Computed values

r2SCAN gives the Sn$_{Si}$–N$_{O}$ center in quartz (O$_{2}$Si) (P3$_{2}$21, No. 154) a complex binding energy (> 0 is attractive) for N$_{O}^{0}$ + Sn$_{Si}^{0}$ ⇌ (N$_{O}$–Sn$_{Si}$)$^{0}$ of 0.30 eV.